At the rev-vdW-DF2 level, nitrogen diffusion toward the stepped Ir(211) surface from below (1.4 N atoms/nm², from the lowest-energy site at a depth of 2.15–4.3 Å to the lowest-energy site within 2.15 Å below the surface) shows an overall barrier (without zero-point energy) of 1.70 eV, a zero-point correction to the barrier of -0.04 eV and a rate prefactor (300 °C) of 9.6e+12 s⁻¹.

At the PBEsol level, TaTe4 [No. 124] (r2SCAN-optimized geometry) (remark: without dispersion, so weakly bound layers or chains may lie too far apart) shows a product ρλ of resistivity and mean free path (constant mean free path, along a) of 72.7 ×10⁻¹⁶ Ω m², a product ρλ of resistivity and mean free path (constant mean free path, along c) of 23.0 ×10⁻¹⁶ Ω m² and a product ρλ of resistivity and mean free path (constant mean free path, from the conductivity's mean over directions) of 42.3 ×10⁻¹⁶ Ω m².

At the rev-vdW-DF2 level, breakdown of RhH(PF3)4 already adsorbed on Al/Rh-terminated RhAl(110) into RhH(PF3)3* and PF3* (remark: this method puts whole depositions too far uphill) shows a reaction energy (each species adsorbed separately) of -3.12 eV.

At the PBEsol on HSE06 geometries level, Ga_i in wurtzite GaN (charge +2, spin 1/2, about C3v symmetry, nucleus: N with 4 Ga at 1.94 to 1.95 Å, 4.91 Å from the atom with the most spin, mean of 3 alike) shows an isotropic ¹⁴N hyperfine coupling a of 5.38 MHz, an axial ¹⁴N hyperfine coupling b (A∥ = a + 2b) of 0.46 MHz, a quadrupole coupling eQVzz/h of ¹⁴N of 0.17 MHz and a net spin on the atom (in its Voronoi cell) of 0.011 electrons.

According to HSE06, Ta_i in monoclinic HfO2 (remark: a lower state may be missing; this method missed its lab check) has a highest stable charge of 5 e and a lowest stable charge of -1 e.

According to DD-PBE0, interstitial H in amorphous In-Ga-O with an In/Ga atomic ratio of 1/5 (sample-averaged, Fermi level at the conduction band minimum (n-type limit), ½H2 reference) (remark: a learned potential made the glass; not checked against measurements) has a formation energy at the most stable site (charge +1) of -0.14 eV and a formation energy at the most stable site (charge -1, counting only the hydride at -1) of -0.08 eV.

According to r²SCAN, an O atom (bonded to 1 In, 1 Ga and 2 Zn; 3.47 Å from the defect) at interstitial H (charge +1; as a hydroxyl; nearest metals Ga at 2.3 Å, Zn at 2.6 Å, Zn at 2.7 Å, Ga at 2.9 Å and In at 3.1 Å) in amorphous InGaZnO4 of low density (5.53 g/cm³) (remark: not checked against measurements; a learned potential made the glass; without the cell's charged background, about 0.2 eV higher per unit of positive charge; with the core hole its sign may differ) has an initial-state O 1s binding-energy shift (relative to its element's mean in the defect-free film) of 0.55 eV and an initial-state O 1s binding-energy shift (relative to the same atom without the defect) of 0.36 eV.

At the rev-vdW-DF2 level, the formation of B* and O* from BO* on the Ru/Si-terminated (110) slab of RuSi in its CsCl-type phase (remark: not checked against measurements) shows a reaction energy (each species adsorbed separately) of 1.29 eV.

At the HSE06 ΔSCF on r2SCAN+rVV10 geometries level, a surface O atom (bonded to Si, and to Si of the adsorbate; 0.4 Å below the adsorbate-free surface's top heavy atom) beside the adsorbed product of the step O-SiMe3* + SiCl4 → O-SiCl3* + SiMe3Cl (earlier: SiMe3(NMe2) binds at O-H and loses NMe2 as HNMe2) on low-cristobalite SiO2 (101) facet terminated by single silanols at 4.9/nm² (surface coverage 0.61 nm⁻²) (remark: its lab check passed, but had no case like this; the product may have lower forms) shows a core-level O 1s binding energy (from the vacuum level of the adsorbate-free surface, calibrated to one measured line) of 538.40 eV and a core-level O 1s binding-energy shift (relative to the substrate's own line) of 0.44 eV.

At the r2SCAN+rVV10 level, polar orthorhombic (space group No. 29) Hf0.5Zr0.5O2 with Ca on 3.12% of cation sites, compensating V_O on 1.56% and uncompensated V_O on 3.12% of O sites (fully relaxed, single Zr16Hf15CaO61 SQS) (remark: not checked against measurements) shows a lattice constant a of 5.229 Å, a lattice constant b of 5.044 Å and a lattice constant c of 5.077 Å.

At the r²SCAN level, trivalent Si (bonded to one Ge, one O and one Si) with added H near the interface of the HfO2/SiO2 gate dielectric with strained Si0.5Ge0.5(001) lattice-matched to Si (Si0.5Ge0.5 side of interface 4, the lower (001) face of Si0.5Ge0.5 against SiO2, 0.4 Å in) (remark: one site in one model; a lower structure may be missing; includes a wider rearrangement of the stack; the same calculation in HSE06 missed its lab check) shows a binding energy (positive if bound) relative to interstitial H 6.7 Å into the Si0.5Ge0.5 (Fermi level at the VBM of Si0.5Ge0.5) of 2.70 eV.

According to HSE06-D3(BJ)//r2SCAN+rVV10, an inhibitor layer of (3-aminopropyl)triethoxysilane (bound by APTES → SiC9H22NO3* + H*, opening a bond of the surface) on amorphous Si3N4 with 4.3 NH2 and 4.3 NH per nm² (1.16 nm² cell) (remark: r2SCAN+rVV10 missed its lab check on layers' densities and losses; one patch of a glass that a learned potential made; sensitive to the site; the slab has a lower form; this layer may not form) has a reaction energy per added molecule (from 0 to 0.9 per nm²) of -1.72 eV, a reaction energy per added molecule (from 0.9 to 1.7 per nm²) of -1.82 eV and a reaction energy per added molecule (from 1.7 to 2.6 per nm²) of -0.82 eV.